Simulation summary

RPBE on rescaled r2SCAN geometries gives the bound S–vacancy pair, with the vacancy on the Ni site, in intermetallic Ni3Al [Pm-3m] (remark: not checked against measurements; run without spin, though r2SCAN would give the crystal moments) a base-10 logarithm of the number of vacancies per host atom needed to bind half of the sulfur atoms at 100 °C of -31.5, a base-10 logarithm of the number of vacancies per host atom needed to bind half of the sulfur atoms at 400 °C of -18.4 and a base-10 logarithm of the number of vacancies per host atom needed to bind half of the sulfur atoms at 800 °C of -12.3.
r²SCAN predicts that S trapped at a vacancy of Si in WSi2 [I4/mmm] (remark: not checked against measurements) has a base-10 logarithm of the number of vacancies per host atom needed to bind half of the sulfur atoms at 100 °C of -95.4, a base-10 logarithm of the number of vacancies per host atom needed to bind half of the sulfur atoms at 400 °C of -53.0 and a base-10 logarithm of the number of vacancies per host atom needed to bind half of the sulfur atoms at 800 °C of -33.4.
PBEsol on rescaled r2SCAN geometries gives the bound S–vacancy pair, with the vacancy on the Si site, in VSi2 (vanadium silicide) [P6_222] (remark: not checked against measurements) a base-10 logarithm of the number of vacancies per host atom needed to bind half of the sulfur atoms at 100 °C of -94.2, a base-10 logarithm of the number of vacancies per host atom needed to bind half of the sulfur atoms at 400 °C of -52.6 and a base-10 logarithm of the number of vacancies per host atom needed to bind half of the sulfur atoms at 800 °C of -33.2.
r2SCAN+rVV10 on rescaled r2SCAN geometries predicts that the S–vacancy complex in Ru [P6_3/mmc] (remark: not checked against measurements; the small cell strains the interstitial, raising its energy) has a base-10 logarithm of the number of vacancies per host atom needed to bind half of the sulfur atoms at 100 °C of -71.8, a base-10 logarithm of the number of vacancies per host atom needed to bind half of the sulfur atoms at 400 °C of -40.7 and a base-10 logarithm of the number of vacancies per host atom needed to bind half of the sulfur atoms at 800 °C of -26.3.
r2SCAN+rVV10 on rescaled r2SCAN geometries gives the bound S–vacancy pair, with the vacancy on the Mo site, in MoSi2 (molybdenum silicide) [I4/mmm] (remark: not checked against measurements) a base-10 logarithm of the number of vacancies per host atom needed to bind half of the sulfur atoms at 100 °C of -66.1, a base-10 logarithm of the number of vacancies per host atom needed to bind half of the sulfur atoms at 400 °C of -36.9 and a base-10 logarithm of the number of vacancies per host atom needed to bind half of the sulfur atoms at 800 °C of -23.3.